Computed values

Task: estimate the HSE06 result for Cl on C's site next to Mg on Si's site in 4H-SiC in P63mc (in its lowest form at each charge) (remark: not checked against measurements).
Answer: lowest principal value of the elastic dipole (positive if it expands the crystal) (charge 0) 19.5 eV, middle principal value of the elastic dipole (positive if it expands the crystal) (charge 0) 25.2 eV and highest principal value of the elastic dipole (positive if it expands the crystal) (charge 0) 28.3 eV

Q: What does HSE06 give for Ca on Ga's site next to Cl on O's site in beta-Ga2O3 in C2/m (in its lowest form at each charge) (remark: the supercell may bias an open shell's anisotropy; not checked against measurements)?
A: The lowest principal value of the elastic dipole (positive if it expands the crystal) (charge +1, Fermi level at the valence band top) is 21.8 eV, the middle principal value of the elastic dipole (positive if it expands the crystal) (charge +1, Fermi level at the valence band top) is 26.9 eV and the highest principal value of the elastic dipole (positive if it expands the crystal) (charge +1, Fermi level at the valence band top) is 31.9 eV.

Task: estimate the HSEsol result for a defect pair of a Ca-on-Y substitution and a H interstitial defect in cubic yttrium oxide (lowest-energy configuration for each charge state) (remark: not checked against measurements).
Answer: lowest principal value of the elastic dipole (positive if it expands the crystal) (charge 0) 1.7 eV, middle principal value of the elastic dipole (positive if it expands the crystal) (charge 0) 3.5 eV and highest principal value of the elastic dipole (positive if it expands the crystal) (charge 0) 6.3 eV

Q: What does DD-r²SCAN give for a defect pair of a Ca-on-Hf substitution and a Ta-on-Hf substitution in monoclinic hafnium oxide (lowest-energy configuration for each charge state) (remark: the supercell may bias an open shell's anisotropy; not checked against measurements)?
A: The lowest principal value of the elastic dipole (positive if it expands the crystal) (charge -2, Fermi level at the valence band top) is 5.5 eV, the middle principal value of the elastic dipole (positive if it expands the crystal) (charge -2, Fermi level at the valence band top) is 6.8 eV and the highest principal value of the elastic dipole (positive if it expands the crystal) (charge -2, Fermi level at the valence band top) is 16.3 eV.

Q: What does r2SCAN give for a defect pair of a Ga-on-Hf substitution and a N-on-O substitution in ordered Hf₀.₅Zr₀.₅O₂ in Pc (ordered phase of the alloy, minimum-energy defect configuration at each q) (remark: not checked against measurements)?
A: The lowest principal value of the elastic dipole (positive if it expands the crystal) (charge +2, Fermi level at the valence band top) is -2.7 eV, the middle principal value of the elastic dipole (positive if it expands the crystal) (charge +2, Fermi level at the valence band top) is 4.8 eV and the highest principal value of the elastic dipole (positive if it expands the crystal) (charge +2, Fermi level at the valence band top) is 9.4 eV.

Task: estimate the HSE06 result for a defect pair of a F-on-O substitution and a Zn-on-Al substitution in corundum (alumina) (lowest-energy configuration for each charge state) (remark: not checked against measurements).
Answer: lowest principal value of the elastic dipole (positive if it expands the crystal) (charge 0) 7.3 eV, middle principal value of the elastic dipole (positive if it expands the crystal) (charge 0) 10.2 eV and highest principal value of the elastic dipole (positive if it expands the crystal) (charge 0) 11.8 eV

Q: What does PBEsol give for interstitial Mo in HfSiO4 in I41/amd (in the lowest form on its migration path) (remark: the supercell may bias an open shell's anisotropy; not checked against measurements)?
A: The lowest principal value of the elastic dipole (positive if it expands the crystal) (charge +2, Fermi level at the valence band top) is 11.7 eV, the middle principal value of the elastic dipole (positive if it expands the crystal) (charge +2, Fermi level at the valence band top) is 11.7 eV and the highest principal value of the elastic dipole (positive if it expands the crystal) (charge +2, Fermi level at the valence band top) is 24.3 eV.

Task: estimate the DD-r²SCAN result for a Mn-on-Al substitution in rhombohedral lanthanum aluminate in R3̄c (lowest-energy configuration for each charge state) (remark: rough, as the host's stress is far from linear; the supercell may bias an open shell's anisotropy; not checked against measurements).
Answer: lowest principal value of the elastic dipole (positive if it expands the crystal) (charge +1, Fermi level at the valence band top) 0.9 eV, middle principal value of the elastic dipole (positive if it expands the crystal) (charge +1, Fermi level at the valence band top) 1.3 eV and highest principal value of the elastic dipole (positive if it expands the crystal) (charge +1, Fermi level at the valence band top) 1.3 eV

Task: estimate the DD-r²SCAN result for C on O's site next to Ta on Zr's site in monoclinic ZrO2 in P21/c (in its lowest form at each charge) (remark: not checked against measurements).
Answer: lowest principal value of the elastic dipole (positive if it expands the crystal) (charge -1, Fermi level at the valence band top) -1.8 eV, middle principal value of the elastic dipole (positive if it expands the crystal) (charge -1, Fermi level at the valence band top) 1.9 eV and highest principal value of the elastic dipole (positive if it expands the crystal) (charge -1, Fermi level at the valence band top) 5.4 eV

Q: What does HSE06 give for a defect pair of a Hf-on-Si substitution and a N-on-O substitution in alpha-quartz silica in P3₂21 (lowest-energy configuration for each charge state) (remark: the pair may not be bound; the supercell may bias an open shell's anisotropy; not checked against measurements)?
A: The lowest principal value of the elastic dipole (positive if it expands the crystal) (charge 0) is 0.3 eV, the middle principal value of the elastic dipole (positive if it expands the crystal) (charge 0) is 4.4 eV and the highest principal value of the elastic dipole (positive if it expands the crystal) (charge 0) is 10.7 eV.

Q: What does DD-r²SCAN give for a defect pair of Au on a lattice site and a vanadium interstitial defect in diamond cubic silicon (lowest-energy configuration for each charge state)?
A: The lowest principal value of the elastic dipole (positive if it expands the crystal) (charge -1, Fermi level at the valence band top) is 3.0 eV, the middle principal value of the elastic dipole (positive if it expands the crystal) (charge -1, Fermi level at the valence band top) is 3.0 eV and the highest principal value of the elastic dipole (positive if it expands the crystal) (charge -1, Fermi level at the valence band top) is 10.2 eV.

Task: estimate the HSEsol result for a defect pair of an Al-on-Zn substitution and a Cu-on-Zn substitution in wurtzite zinc oxide in P6₃mc (lowest-energy configuration for each charge state) (remark: not checked against measurements).
Answer: lowest principal value of the elastic dipole (positive if it expands the crystal) (charge 0) -3.0 eV, middle principal value of the elastic dipole (positive if it expands the crystal) (charge 0) -1.9 eV and highest principal value of the elastic dipole (positive if it expands the crystal) (charge 0) -1.0 eV

Q: What does r2SCAN give for Tc on a lattice site in germanium-I (lowest-energy configuration for each charge state)?
A: The lowest principal value of the elastic dipole (positive if it expands the crystal) (charge 0) is -0.3 eV, the middle principal value of the elastic dipole (positive if it expands the crystal) (charge 0) is -0.3 eV and the highest principal value of the elastic dipole (positive if it expands the crystal) (charge 0) is 0.5 eV.

Q: What does PBEsol give for a defect pair of a Cl-on-O substitution and a missing O atom in rutile germanium dioxide (in the lowest-lying minimum on its diffusion path) (remark: the pair may not be bound; a rival form or path lies close; not checked against measurements)?
A: The lowest principal value of the elastic dipole (positive if it expands the crystal) (charge +3, Fermi level at the valence band top) is 18.8 eV, the middle principal value of the elastic dipole (positive if it expands the crystal) (charge +3, Fermi level at the valence band top) is 23.9 eV and the highest principal value of the elastic dipole (positive if it expands the crystal) (charge +3, Fermi level at the valence band top) is 25.7 eV.

Q: What does DD-r²SCAN give for Hf on Al's site next to Sc on Al's site in wurtzite AlN in P63mc (in its lowest form at each charge) (remark: not checked against measurements)?
A: The lowest principal value of the elastic dipole (positive if it expands the crystal) (charge -1, Fermi level at the valence band top) is 7.6 eV, the middle principal value of the elastic dipole (positive if it expands the crystal) (charge -1, Fermi level at the valence band top) is 33.2 eV and the highest principal value of the elastic dipole (positive if it expands the crystal) (charge -1, Fermi level at the valence band top) is 33.5 eV.

Task: estimate the r2SCAN result for a defect pair of a C-on-N substitution and a C-on-N substitution in beta-silicon nitride (lowest-energy configuration for each charge state) (remark: the pair may not be bound; not checked against measurements).
Answer: lowest principal value of the elastic dipole (positive if it expands the crystal) (charge -2, Fermi level at the valence band top) 1.8 eV, middle principal value of the elastic dipole (positive if it expands the crystal) (charge -2, Fermi level at the valence band top) 17.2 eV and highest principal value of the elastic dipole (positive if it expands the crystal) (charge -2, Fermi level at the valence band top) 18.4 eV

Task: estimate the HSE06 result for an Au interstitial defect in cubic indium phosphide in F4̄3m (in the lowest-lying minimum on its diffusion path) (remark: a rival form or path lies close; the same calculation in r2SCAN missed its lab check).
Answer: lowest principal value of the elastic dipole (positive if it expands the crystal) (charge +1, Fermi level at the valence band top) 7.8 eV, middle principal value of the elastic dipole (positive if it expands the crystal) (charge +1, Fermi level at the valence band top) 8.4 eV and highest principal value of the elastic dipole (positive if it expands the crystal) (charge +1, Fermi level at the valence band top) 8.4 eV

Q: What does r2SCAN give for a Pd-on-Ga substitution in CuAu-I ordered In₀.₅Ga₀.₅As (ordered phase of the alloy, minimum-energy defect configuration at each q) (remark: the spin is unsure; not checked against measurements)?
A: The lowest principal value of the elastic dipole (positive if it expands the crystal) (charge 0) is -5.6 eV, the middle principal value of the elastic dipole (positive if it expands the crystal) (charge 0) is -2.1 eV and the highest principal value of the elastic dipole (positive if it expands the crystal) (charge 0) is 4.7 eV.

Task: estimate the DD-r²SCAN result for a defect pair of S on a lattice site and a C self-interstitial in diamond (carbon) (lowest-energy configuration for each charge state).
Answer: lowest principal value of the elastic dipole (positive if it expands the crystal) (charge +1, Fermi level at the valence band top) 25.3 eV, middle principal value of the elastic dipole (positive if it expands the crystal) (charge +1, Fermi level at the valence band top) 44.8 eV and highest principal value of the elastic dipole (positive if it expands the crystal) (charge +1, Fermi level at the valence band top) 76.8 eV

Q: What does PBEsol give for a Si interstitial defect in cubic calcium fluoride (in the lowest-lying minimum on its diffusion path) (remark: a rival form or path lies close; not checked against measurements)?
A: The lowest principal value of the elastic dipole (positive if it expands the crystal) (charge 0) is 16.2 eV, the middle principal value of the elastic dipole (positive if it expands the crystal) (charge 0) is 16.2 eV and the highest principal value of the elastic dipole (positive if it expands the crystal) (charge 0) is 18.1 eV.

Task: estimate the r2SCAN result for a Zn interstitial defect in B1 magnesium oxide (in the lowest-lying minimum on its diffusion path) (remark: not checked against measurements).
Answer: lowest principal value of the elastic dipole (positive if it expands the crystal) (charge 0) 26.1 eV, middle principal value of the elastic dipole (positive if it expands the crystal) (charge 0) 26.1 eV and highest principal value of the elastic dipole (positive if it expands the crystal) (charge 0) 41.7 eV

Task: estimate the PBEsol result for Mo on Ta's site next to a vacancy of Ta in θ-TaN in P-6m2 (in the lowest form on its migration path) (remark: a rival form or path lies close; not checked against measurements).
Answer: lowest principal value of the elastic dipole (positive if it expands the crystal) -25.5 eV, middle principal value of the elastic dipole (positive if it expands the crystal) -7.2 eV and highest principal value of the elastic dipole (positive if it expands the crystal) -6.8 eV

Q: What does HSE06 give for Si on Ga's site next to a vacancy of Ga in zinc-blende GaP in F-43m (in its lowest form at each charge) (remark: the spin is unsure; not checked against measurements)?
A: The lowest principal value of the elastic dipole (positive if it expands the crystal) (charge 0) is -9.5 eV, the middle principal value of the elastic dipole (positive if it expands the crystal) (charge 0) is -8.9 eV and the highest principal value of the elastic dipole (positive if it expands the crystal) (charge 0) is -2.6 eV.